Calculated properties

thermal ALD of Rh on Rh(100) from Rh(acac)(CO)2, then O2, doses: 10 Pa for 2 s then 100 Pa for 10 s, with 5 s purges, acac: acetylacetonate by a mean-field microkinetic model on r2SCAN+rVV10//rev-vdW-DF2 (worse than guessing on published processes) (remark: this model missed its lab check; the model has no sink for the precursor's carbon, so any that stays limits growth; no sign that the precursor is stable; saturation is unsure, as dense layers rebuild the surface; the window has gaps) → top of the ALD temperature window over a 50 to 400 °C sweep 400 °C
AB-type Ir-on-Ir(211) thermal ALD (A = Ir(acac)3, B = H2O), doses: 10 Pa for 2 s then 100 Pa for 10 s, with 5 s purges, acac: acetylacetonate by a mean-field microkinetic model on rev-vdW-DF2 (worse than guessing on published processes) (remark: this model missed its lab check; every site acts as a step edge in the model; the model has no sink for the precursor's carbon, so any that stays limits growth; no sign that the precursor is stable; the precursor may go on decomposing, so the real window may end far lower; the film may be impure) → top of the ALD temperature window over a 50 to 400 °C sweep 400 °C
thermal ALD of Ru on Ru(0001) from Ru(acac)3, then NH3, doses: 10 Pa for 2 s then 100 Pa for 10 s, with 5 s purges, acac: acetylacetonate by a mean-field microkinetic model on optB88-vdW//rev-vdW-DF2 (worse than guessing on published processes) (remark: this model missed its lab check; the model has no sink for the precursor's carbon, so any that stays limits growth; no sign that the precursor is stable) → top of the ALD temperature window over a 50 to 400 °C sweep 400 °C